formula  symmetry  case  functional  remark  result
beta-gallium oxide  C2/m, No. 12  Mg_{Ga}-S_{O}, lowest-energy structure taken separately for each charge  HSE06  not checked against measurements  relaxation volume in charge state +3 with the Fermi level at the valence band maximum 17.6 Å³; charge-state +3 relaxation volume, Fermi level pinned to the conduction band edge 39.9 Å³; dE_f/dε_∥ ((001) biaxial strain, tension positive, charge state +3, EF = E_VBM) -116 meV/%; dE_f/dε (uniaxial stress ∥ [100], tensile ε > 0, q = +3, EF = E_VBM) 22 meV/%
quartz-type germanium dioxide  -  Sb_{i} defect, in the energetically most favorable arrangement on its migration route  PBEsol  a rival form or path lies close; not checked against measurements  relaxation volume in charge state +3 with the Fermi level at the valence band maximum 19.5 Å³; charge-state +3 relaxation volume, Fermi level pinned to the conduction band edge 34.4 Å³
HfZrO4  Pc  C on O's site next to Y on Hf's site, an ordered alloy, in its lowest form at each charge  DD-r²SCAN  not checked against measurements  relaxation volume in charge state -1 with the Fermi level at the valence band maximum 10.9 Å³; charge-state -1 relaxation volume, Fermi level pinned to the conduction band edge 8.7 Å³; dE_f/dε_∥ ((001) biaxial strain, tension positive, charge state -1, EF = E_VBM) -97 meV/%; dE_f/dε (uniaxial stress ∥ [100], tensile ε > 0, q = -1, EF = E_VBM) -57 meV/%
diamond (carbon)  -  Mg_{C}-S_{C}, lowest-energy structure taken separately for each charge  r2SCAN  -  relaxation volume in charge state +1 with the Fermi level at the valence band maximum 15.8 Å³; charge-state +1 relaxation volume, Fermi level pinned to the conduction band edge 16.6 Å³; dE_f/dε_∥ ((001) biaxial strain, tension positive, charge state +1, EF = E_VBM) -795 meV/%; lowest slope of formation energy vs. tensile strain among defect orientations, uniaxial stress along [110], charge +1, Fermi level at the valence band maximum -532 meV/%; max ∂E_form/∂ε for [110] uniaxial stress, tension positive, maximum taken over orientations, charge state q = +1, εF = VBM -253 meV/%
diamond cubic silicon  -  Bi_{Si}-N_{Si}, lowest-energy structure taken separately for each charge  r2SCAN  -  relaxation volume ΔV_rel of the 0 charge state -8.2 Å³; dE_f/dε for biaxial strain in the (001) plane, tension positive, q = 0 63 meV/%; minimum ∂E_form/∂ε over orientations, uniaxial tension along [110] with lateral relaxation, charge state 0 -44 meV/%; maximum ∂E_form/∂ε over orientations, uniaxial tension along [110] with lateral relaxation, charge state 0 103 meV/%
zinc-blende indium phosphide  F-43m, No. 216  Cd_{In}-P_{In}, lowest-energy structure taken separately for each charge  DD-r²SCAN  -  relaxation volume in charge state +1 with the Fermi level at the valence band maximum -15.6 Å³; charge-state +1 relaxation volume, Fermi level pinned to the conduction band edge -1.6 Å³; lowest (most negative or least positive) strain derivative of the formation energy among defect orientations, (001) biaxial tension, charge state +1, Fermi level at the valence band maximum 53 meV/%; maximum dE_f/dε over defect orientations for biaxial tensile strain in the (001) plane, q = +1, EF at the VBM 68 meV/%; lowest slope of formation energy vs. tensile strain among defect orientations, uniaxial stress along [110], charge +1, Fermi level at the valence band maximum 24 meV/%; max ∂E_form/∂ε for [110] uniaxial stress, tension positive, maximum taken over orientations, charge state q = +1, εF = VBM 34 meV/%
monoclinic hafnium oxide  P2_1/c, No. 14  C_{O}-Ca_{Hf}, lowest-energy structure taken separately for each charge  HSE06  not checked against measurements  relaxation volume in charge state -1 with the Fermi level at the valence band maximum 10.5 Å³; charge-state -1 relaxation volume, Fermi level pinned to the conduction band edge 10.5 Å³
rhombohedral lanthanum aluminate  -  Zn_{Al} defect, lowest-energy structure taken separately for each charge  r2SCAN  rough, as the host's stress is far from linear; not checked against measurements  relaxation volume in charge state +1 with the Fermi level at the valence band maximum 6.0 Å³; charge-state +1 relaxation volume, Fermi level pinned to the conduction band edge 5.1 Å³
cubic scandium oxide  Ia-3, No. 206  N_{O}-Zr_{Sc}, lowest-energy structure taken separately for each charge  r2SCAN  not checked against measurements  relaxation volume in charge state -2 with the Fermi level at the valence band maximum 9.7 Å³; charge-state -2 relaxation volume, Fermi level pinned to the conduction band edge 7.1 Å³; lowest (most negative or least positive) strain derivative of the formation energy among defect orientations, (001) biaxial tension, charge state -2, Fermi level at the valence band maximum -122 meV/%; maximum dE_f/dε over defect orientations for biaxial tensile strain in the (001) plane, q = -2, EF at the VBM -121 meV/%; lowest slope of formation energy vs. tensile strain among defect orientations, uniaxial stress along [110], charge -2, Fermi level at the valence band maximum -80 meV/%; max ∂E_form/∂ε for [110] uniaxial stress, tension positive, maximum taken over orientations, charge state q = -2, εF = VBM -12 meV/%
cubic gallium arsenide  -  Mg_{Ga}-V_{As}, lowest-energy structure taken separately for each charge  HSEsol  -  relaxation volume in charge state -1 with the Fermi level at the valence band maximum -17.8 Å³; charge-state -1 relaxation volume, Fermi level pinned to the conduction band edge -35.5 Å³; lowest (most negative or least positive) strain derivative of the formation energy among defect orientations, (001) biaxial tension, charge state -1, Fermi level at the valence band maximum 62 meV/%; maximum dE_f/dε over defect orientations for biaxial tensile strain in the (001) plane, q = -1, EF at the VBM 166 meV/%; lowest slope of formation energy vs. tensile strain among defect orientations, uniaxial stress along [110], charge -1, Fermi level at the valence band maximum 4 meV/%; max ∂E_form/∂ε for [110] uniaxial stress, tension positive, maximum taken over orientations, charge state q = -1, εF = VBM 101 meV/%
4H-silicon carbide  -  pair made of Sc substituting for Si and vanadium substituting for Si, lowest-energy structure taken separately for each charge  DD-r²SCAN  not checked against measurements  relaxation volume in charge state +1 with the Fermi level at the valence band maximum 11.0 Å³; charge-state +1 relaxation volume, Fermi level pinned to the conduction band edge 11.5 Å³; dE_f/dε_∥ ((001) biaxial strain, tension positive, charge state +1, EF = E_VBM) -379 meV/%; lowest slope of formation energy vs. tensile strain among defect orientations, uniaxial stress along [100], charge +1, Fermi level at the valence band maximum -169 meV/%; max ∂E_form/∂ε for [100] uniaxial stress, tension positive, maximum taken over orientations, charge state q = +1, εF = VBM -137 meV/%
WC-type tantalum nitride  -  Co_{Ta}-V_{Ta}, in the energetically most favorable arrangement on its migration route  r2SCAN  a rival form or path lies close; not checked against measurements  V_rel -6.6 Å³
m-zirconia  -  Ti_{Zr}-Y_{Zr}, lowest-energy structure taken separately for each charge  DD-r²SCAN  not checked against measurements  relaxation volume in charge state -1 with the Fermi level at the valence band maximum 3.3 Å³; charge-state -1 relaxation volume, Fermi level pinned to the conduction band edge 3.0 Å³; dE_f/dε_∥ ((001) biaxial strain, tension positive, charge state -1, EF = E_VBM) -7 meV/%; dE_f/dε (uniaxial stress ∥ [100], tensile ε > 0, q = -1, EF = E_VBM) -52 meV/%
rock-salt zirconium nitride  -  P_{Zr} defect  r2SCAN  not checked against measurements  V_rel -0.3 Å³; slope of the defect formation energy versus biaxial strain in the (001) plane (tensile positive) 8 meV/%; strain derivative of the defect formation energy under uniaxial tension along [100] 3 meV/%
TaC (tantalum carbide)  Fm-3m, No. 225  bound He–vacancy pair, with the vacancy on the Ta site,, He adjacent to 6 C  r2SCAN  rough, from a coarse k-mesh  V_rel -1.1 Å³
α-quartz silica  -  Ga_{Si}-N_{O}, lowest-energy structure taken separately for each charge  DD-r²SCAN  not checked against measurements  relaxation volume ΔV_rel of the 0 charge state 14.9 Å³